First-principles data

Within transition-state theory with Eckart tunneling on PBE0-D3(BJ)//ωB97X-D3(BJ), the gas-phase protolysis MoO2Br2 + CH3CH(CH3)OH → MoO2(CH3CH(CH3)O)Br + HBr (remark: the same calculation in ωB97M-V missed its lab check on rates) is found to have a log₁₀ of the rate coefficient in cm³ molecule⁻¹ s⁻¹ at 100 °C in the high-pressure limit of -18.4, a log₁₀ of the rate coefficient in cm³ molecule⁻¹ s⁻¹ at 200 °C in the high-pressure limit of -17.8, a log₁₀ of the rate coefficient in cm³ molecule⁻¹ s⁻¹ at 300 °C in the high-pressure limit of -17.4 and a log₁₀ of the rate coefficient in cm³ molecule⁻¹ s⁻¹ at 400 °C in the high-pressure limit of -17.1.
the gas-phase abstraction AlF3 + H → AlF2 + HF was studied in transition-state theory with Eckart tunneling on PW6B95-D3(BJ)//ωB97X-D3(BJ), where its log₁₀ of the rate coefficient in cm³ molecule⁻¹ s⁻¹ at 100 °C in the high-pressure limit equals -20.6, its log₁₀ of the rate coefficient in cm³ molecule⁻¹ s⁻¹ at 200 °C in the high-pressure limit equals -18.4, its log₁₀ of the rate coefficient in cm³ molecule⁻¹ s⁻¹ at 300 °C in the high-pressure limit equals -16.9 and its log₁₀ of the rate coefficient in cm³ molecule⁻¹ s⁻¹ at 400 °C in the high-pressure limit equals -15.9.
the gas-phase reaction Ru(EtCp)(dmpd) + Si(OH)4 → Ru(OSi(OH)3)(dmpd) + EtCpH (second reactant: a molecular model of a silanol, in a model with no Si-H; surface modeled: silica; EtCpH: 1-ethylcyclopentadiene, dmpd: 2,4-dimethylpentadienyl) was studied in transition-state theory with Eckart tunneling on r2SCAN-D4//ωB97X-D3(BJ) (remark: not checked against measurements; part of the path wasn't followed, so the barrier may be higher), where its log₁₀ of the rate coefficient in cm³ molecule⁻¹ s⁻¹ at 100 °C in the high-pressure limit equals -32.8, its log₁₀ of the rate coefficient in cm³ molecule⁻¹ s⁻¹ at 200 °C in the high-pressure limit equals -28.7, its log₁₀ of the rate coefficient in cm³ molecule⁻¹ s⁻¹ at 300 °C in the high-pressure limit equals -26.5 and its log₁₀ of the rate coefficient in cm³ molecule⁻¹ s⁻¹ at 400 °C in the high-pressure limit equals -24.9.
Within transition-state theory with Eckart tunneling on PBE0-D3(BJ)//ωB97X-D3(BJ), the gas-phase insertion Pt(MeCp)(CH3)3 + SiCl2 → Pt(SiCl2CH3)(MeCp)(CH3)2 (remark: the same calculation in ωB97M-V missed its lab check on rates; may be far slower at low pressure) is found to have a log₁₀ of the rate coefficient in cm³ molecule⁻¹ s⁻¹ at 100 °C in the high-pressure limit of -27.0, a log₁₀ of the rate coefficient in cm³ molecule⁻¹ s⁻¹ at 200 °C in the high-pressure limit of -24.7, a log₁₀ of the rate coefficient in cm³ molecule⁻¹ s⁻¹ at 300 °C in the high-pressure limit of -23.2 and a log₁₀ of the rate coefficient in cm³ molecule⁻¹ s⁻¹ at 400 °C in the high-pressure limit of -22.1.
Within transition-state theory with Eckart tunneling on PW6B95-D3(BJ)//ωB97X-D3(BJ), the gas-phase reaction between MoO2Br2 and SiF2 yielding the insertion product MoO2(SiBrF2)Br (remark: the same calculation in ωB97M-V missed its lab check on rates; a lower saddle may exist; part of the path wasn't followed, so the barrier may be higher; may be far slower at low pressure) is found to have a log₁₀ of the rate coefficient in cm³ molecule⁻¹ s⁻¹ at 100 °C in the high-pressure limit of -14.6, a log₁₀ of the rate coefficient in cm³ molecule⁻¹ s⁻¹ at 200 °C in the high-pressure limit of -14.5, a log₁₀ of the rate coefficient in cm³ molecule⁻¹ s⁻¹ at 300 °C in the high-pressure limit of -14.5 and a log₁₀ of the rate coefficient in cm³ molecule⁻¹ s⁻¹ at 400 °C in the high-pressure limit of -14.5.
Within transition-state theory with Eckart tunneling on ωB97M-V//ωB97X-D3(BJ), the gas-phase ligand exchange Hf(N(CH3)2)4 + BH3 → HfH(N(CH3)2)3 + BH2N(CH3)2 (remark: not checked against measurements; in ωB97M-V at 300 °C it's limited by collisions, so only an upper bound; overstated, as the saddle lies below the reactants; the pair may be trapped as a complex) is found to have a log₁₀ of the rate coefficient in cm³ molecule⁻¹ s⁻¹ at 100 °C in the high-pressure limit of -9.2, a log₁₀ of the rate coefficient in cm³ molecule⁻¹ s⁻¹ at 200 °C in the high-pressure limit of -9.2, a log₁₀ of the rate coefficient in cm³ molecule⁻¹ s⁻¹ at 300 °C in the high-pressure limit of -9.1 and a log₁₀ of the rate coefficient in cm³ molecule⁻¹ s⁻¹ at 400 °C in the high-pressure limit of -9.1.
the gas-phase formation of Pt(CH2CHCH2)Cl and Al(CH2CHCH2)Cl2 from Pt(CH2CHCH2)2 and AlCl3 via ligand exchange was studied in transition-state theory with Eckart tunneling on r2SCAN-D4//ωB97X-D3(BJ) (remark: not checked against measurements; in ωB97M-V at 300 °C it's limited by the products' separation, so only an upper bound; overstated, as the saddle lies below the reactants), where its log₁₀ of the rate coefficient in cm³ molecule⁻¹ s⁻¹ at 100 °C in the high-pressure limit equals -23.0, its log₁₀ of the rate coefficient in cm³ molecule⁻¹ s⁻¹ at 200 °C in the high-pressure limit equals -19.7, its log₁₀ of the rate coefficient in cm³ molecule⁻¹ s⁻¹ at 300 °C in the high-pressure limit equals -17.6 and its log₁₀ of the rate coefficient in cm³ molecule⁻¹ s⁻¹ at 400 °C in the high-pressure limit equals -16.1.
Within transition-state theory with Eckart tunneling on PBE0-D3(BJ)//ωB97X-D3(BJ), the gas-phase reaction HfCl4 + Si(NH2)4 → Hf(NH2)Cl3 + SiCl(NH2)3 (second reactant: a molecular model of an amino group; surface modeled: silicon nitride) (remark: not checked against measurements; the pair has a much lower bound form, so the molecule may stay on the site instead; another of the model's groups binds in the highest saddle, which may lie too low; overstated, as the saddle lies below the reactants; the pair may be trapped as a complex) is found to have a log₁₀ of the rate coefficient in cm³ molecule⁻¹ s⁻¹ at 100 °C in the high-pressure limit of -12.5, a log₁₀ of the rate coefficient in cm³ molecule⁻¹ s⁻¹ at 200 °C in the high-pressure limit of -13.3, a log₁₀ of the rate coefficient in cm³ molecule⁻¹ s⁻¹ at 300 °C in the high-pressure limit of -13.8 and a log₁₀ of the rate coefficient in cm³ molecule⁻¹ s⁻¹ at 400 °C in the high-pressure limit of -14.1.
Within transition-state theory with Eckart tunneling on PBE0-D3(BJ)//ωB97X-D3(BJ), the gas-phase oxidative addition PtCl2(CO) + H2O → PtH(OH)Cl2(CO) (remark: the same calculation in ωB97M-V missed its lab check on rates; may be far slower at low pressure; the pair may be trapped as a complex) is found to have a log₁₀ of the rate coefficient in cm³ molecule⁻¹ s⁻¹ at 100 °C in the high-pressure limit of -25.4, a log₁₀ of the rate coefficient in cm³ molecule⁻¹ s⁻¹ at 200 °C in the high-pressure limit of -22.9, a log₁₀ of the rate coefficient in cm³ molecule⁻¹ s⁻¹ at 300 °C in the high-pressure limit of -21.2 and a log₁₀ of the rate coefficient in cm³ molecule⁻¹ s⁻¹ at 400 °C in the high-pressure limit of -19.9.
Within transition-state theory with Eckart tunneling on r2SCAN-D4//ωB97X-D3(BJ), the gas-phase silylation reaction SiBr4 + SiH4 → SiH3SiBr3 + HBr (remark: not checked against measurements) is found to have a log₁₀ of the rate coefficient in cm³ molecule⁻¹ s⁻¹ at 100 °C in the high-pressure limit of -44.5, a log₁₀ of the rate coefficient in cm³ molecule⁻¹ s⁻¹ at 200 °C in the high-pressure limit of -37.7, a log₁₀ of the rate coefficient in cm³ molecule⁻¹ s⁻¹ at 300 °C in the high-pressure limit of -33.2 and a log₁₀ of the rate coefficient in cm³ molecule⁻¹ s⁻¹ at 400 °C in the high-pressure limit of -30.0.
the gas-phase oxidative addition Rh(C2H4)Cp + H2O → RhH(C2H4)Cp(OH) was studied in transition-state theory with Eckart tunneling on PW6B95-D3(BJ)//ωB97X-D3(BJ) (remark: the same calculation in ωB97M-V missed its lab check on rates; may be far slower at low pressure), where its log₁₀ of the rate coefficient in cm³ molecule⁻¹ s⁻¹ at 100 °C in the high-pressure limit equals -19.3, its log₁₀ of the rate coefficient in cm³ molecule⁻¹ s⁻¹ at 200 °C in the high-pressure limit equals -18.1, its log₁₀ of the rate coefficient in cm³ molecule⁻¹ s⁻¹ at 300 °C in the high-pressure limit equals -17.3 and its log₁₀ of the rate coefficient in cm³ molecule⁻¹ s⁻¹ at 400 °C in the high-pressure limit equals -16.7.
Within transition-state theory with Eckart tunneling on PW6B95-D3(BJ)//ωB97X-D3(BJ), the gas-phase oxidative addition CuCl + H2O → CuH(OH)Cl (remark: the same calculation in ωB97M-V missed its lab check on rates; needs a change of spin, so may be far slower; may be far slower at low pressure; a path in another spin may be far faster) is found to have a log10(k_∞/cm³ molecule⁻¹ s⁻¹) at 100 °C on the triplet surface of -50.5, a log10(k_∞/cm³ molecule⁻¹ s⁻¹) at 200 °C on the triplet surface of -42.3, a log10(k_∞/cm³ molecule⁻¹ s⁻¹) at 300 °C on the triplet surface of -36.9 and a log10(k_∞/cm³ molecule⁻¹ s⁻¹) at 400 °C on the triplet surface of -33.0.